trigonal Ti4ZrHfN6 (space group P3m1), neutral vacant Zr site (VZr), 48-atom supercell, elemental reference states | r²SCAN | E_form 2.45 eV
Nb13W3 (space group Amm2), neutral Nb vacancy (site 3 of 7), 32-atom cell, Nb-rich | optPBE-vdW (remark: doubtful: it includes the strain energy of another functional's geometry) | E_form 3.04 eV
cubic CoKRb2H6 (space group Fm-3m) | PET-OMat-S+D3(BJ) (machine-learned potential) | Voigt–Reuss–Hill shear modulus 17.41 GPa | Young's modulus (Voigt–Reuss–Hill average) 43.36 GPa | C11 49.97 GPa | C12 17.55 GPa | C44 18.27 GPa | isotropic Poisson ratio (VRH) 0.245
cubic Pt3Yb (space group Pm-3m), (111)-oriented surface, 9.3 Å thick | GGA-PBEsol | γ_surf 1.65 J/m^2
hexagonal Sc3P2Bi (space group P63/mmc), Hf replacing Sc (HfSc) (3-fold site), on 1 of 18 sublattice sites | GGA-PBEsol | density of electronic states g(E) within roughly 0.4 eV on either side of the Fermi level 0.414 states/eV per atom
tetragonal TiZr2HfN4 (space group P4mm), Nb replacing Zr (NbZr) (site 1 of 2), on 1 of 8 sublattice sites | mBEEF (remark: doubtful: it includes the strain energy of another functional's geometry) | substitutional energy 1.52 eV
orthorhombic Cu4Au5Pd (space group Cmmm) | SevenNet-0 (machine-learned potential) | incompressibility 145 GPa
monoclinic ZnCd3S3Te (space group Cm), (010)-oriented surface, 4.1 Å thick | DFT-LDA | ionization energy 6.21 eV
trigonal Hf3STe5 (space group P3m1), Se replacing Te (SeTe) (site 5 of 5), on 1 of 20 sublattice sites | PET-OMat-S (machine-learned potential) (remark: doubtful: it includes the strain energy of another functional's geometry) | substitutional energy -0.71 eV
Cd2HgZn3S6 (space group P3m1), Ga substituting for Zn (site 1 of 3), 1 in 12 | HSE (remark: doubtful) | total spin moment per cell 0.000 μ_B | largest local spin magnetic moment μ_spin 0.000 μ_B
trigonal Bi2RuZr6 (space group P31m), neutral Ru-on-Bi antisite defect (RuBi), calculated in a cell of 27 atoms | GGA-PBEsol | density of electronic states g(E) within roughly 0.4 eV on either side of the Fermi level 0.983 states/eV per atom
Cu3Au2Sn (space group C2) | r²SCAN+SOC | ΔE_f 0.01 eV per atom
rhombohedral ordered InAs0.875Sb0.125 (space group R3), N replacing As (NAs) (site 2 of 3), on 1 of 14 sublattice sites | r²SCAN | theoretical energy gap between occupied and unoccupied states 0.015 eV
tetragonal TaGdNaKO5 (space group P4/nmm) | r²SCAN | largest local spin magnetic moment μ_spin 6.746 μ_B
rhombohedral Ni2Pt2Fe (space group R3m), (11-20)-oriented surface, 8.0 Å thick | optB88-vdW | net magnetic moment μ 1.02 μB/atom
M'-type lutetium orthotantalate | DFT-LDA | theoretical energy gap 3.97 eV
rhombohedral lanthanum cobalt manganese oxide, (11-20)-oriented surface, 8.2 Å thick | r²SCAN | largest local spin magnetic moment μ_spin 2.736 μ_B
tetragonal InNbMg2 (space group P4/mmm) | SG4 | density of electronic states g(E) within roughly 0.4 eV on either side of the Fermi level 0.416 states/eV per atom
trigonal Sn6CuAu3Ni2 (space group P-3m1), neutral Cu-on-Au antisite defect (CuAu) (next to 1 Cu, 1 Ni and 6 Sn), 36-atom supercell, elemental reference states | HSE (remark: doubtful: it includes the strain energy of another functional's geometry) | E_form 0.38 eV
Ga6AlP2As5 (space group Cm), Si substituting for Ga (site 6 of 6), 1 in 12 | HSE | theoretical max. energy gap near E_F 1.653 eV | theoretical energy gap between occupied and unoccupied states 0.000 eV
Cr3CN (space group Cmcm) | PET-OMat-S (machine-learned potential) | lowest zone-center optical phonon frequency (negative if imaginary) 121.3 1/cm
tetragonal Ti5GeSb2 (space group I4/mcm), (101)-oriented surface, 9.2 Å thick | DFT-LDA | density of electronic states g(E) within roughly 0.2 eV on either side of the Fermi level 1.217 states/eV per atom
tetragonal RhBaGe3 (space group I4mm), (100)-oriented surface, 4.5 Å thick | r²SCAN+D3(BJ)-ATM | work function φ 3.47 eV
trigonal Ni2Rh7 (space group P-31m) | r²SCAN+rVV10 | density of electronic states g(E) within roughly 0.2 eV on either side of the Fermi level 1.290 states/eV per atom | spin polarisation near the Fermi level 4.85 % | largest local spin magnetic moment μ_spin 0.926 μ_B